Calculations on a 4-atom Au cluster on Ru(0001), with a full layer of H in fcc hollows (lowest form found, unreacted with the surface) with r²SCAN+rVV10 (remark: this method missed its lab check) yield an energy per atom relative to the bulk metal of 0.92 eV and a binding energy per atom against free atoms (positive if bound) of 2.90 eV.
With r²SCAN+rVV10, we obtain for Co_4/β-Si₃N₄(0001) (bare surface) (lowest form found, unreacted with the surface) (remark: this method missed its lab check; the surface is metastable, as it has a lower form; the reference is hcp Co, though this method puts fcc lower) an energy per atom relative to the bulk metal of 0.33 eV.
Calculations on Au cluster with 6 atoms on a free-standing MoS₂ single layer containing V_S at one in 16 top S sites (lowest form found, unreacted with the surface) with GGA-PBEsol (remark: the same calculation in r2SCAN+rVV10 missed its lab check) yield an energy per atom relative to the bulk metal of 0.99 eV and a binding energy per atom against free atoms (positive if bound) of 2.75 eV.
With r²SCAN+rVV10, we obtain for Ru_3 cluster on hydroxylated α-Al₂O₃(0001) with 15.3 bridging OH groups per nm² (lowest form found, unreacted with the surface) (remark: this method missed its lab check) an energy per atom relative to the bulk metal of 3.84 eV and a binding energy per atom against free atoms (positive if bound) of 2.83 eV.
Calculations on a 5-atom W cluster on monolayer MoSe2 (lowest form found, unreacted with the surface) with r²SCAN+rVV10 (remark: this method missed its lab check) yield an energy per atom relative to the bulk metal of 3.73 eV and a binding energy per atom against free atoms (positive if bound) of 4.62 eV.
Calculations on a 5-atom tungsten cluster on the α-cristobalite SiO₂(101) surface functionalized with 4.9 Si-CH₃ groups/nm² (lowest form found, unreacted with the surface) with rev-vdW-DF2 (remark: the same calculation in r2SCAN+rVV10 missed its lab check) yield an energy per atom relative to the bulk metal of 3.90 eV and a binding energy per atom against free atoms (positive if bound) of 4.83 eV.
With r²SCAN+rVV10, we obtain for Ru_3/Ge(100)-p(2×2), clean, asymmetric dimers (lowest form found, including any reaction with the surface) (remark: this method missed its lab check; may include a change of the surface itself; an atom lies within the surface; it reacts with the surface, and a lower structure may well be missing) an energy per atom relative to the bulk metal of 0.66 eV and a binding energy per atom against free atoms (positive if bound) of 6.01 eV.
With rev-vdW-DF2, we obtain for a 2-atom Mo cluster on Si(100)-(2×1):H with one H on each dimer atom (lowest form found, including any reaction with the surface) (remark: the same calculation in r2SCAN+rVV10 missed its lab check; it reacts with the surface, and a lower structure may well be missing) an energy per atom relative to the bulk metal of 2.75 eV and a binding energy per atom against free atoms (positive if bound) of 4.01 eV.
With RPBE, we obtain for the clean TiN(100) surface with an adsorbed Pd_6 cluster (lowest form found, unreacted with the surface) (remark: the same calculation in r2SCAN+rVV10 missed its lab check; a larger cell may hold a lower, longer shape; this method wrongly makes the bulk metal magnetic) an energy per atom relative to the bulk metal of 0.65 eV.
With GGA-PBEsol, we obtain for a 2-atom Al cluster on bare InP(110) (lowest form found, unreacted with the surface) (remark: the same calculation in r2SCAN+rVV10 missed its lab check; the flat form isn't level) an energy per atom relative to the bulk metal of 0.99 eV and a binding energy per atom against free atoms (positive if bound) of 2.82 eV.
With r²SCAN+rVV10, we obtain for a 3-atom Co cluster on chlorinated monoclinic HfO2(-111), with 2.3 terminal Cl and 6.9 bridging Cl per nm² (lowest form found, including any reaction with the surface) (remark: this method missed its lab check; it reacts with the surface, and a lower structure may well be missing; the reference is hcp Co, though this method puts fcc lower) an energy per atom relative to the bulk metal of 1.79 eV.